DFT results

Task: estimate the r²SCAN result for AuZr5Sb3 (space group P63/mcm).
Answer: volume 21.6 Å³/atom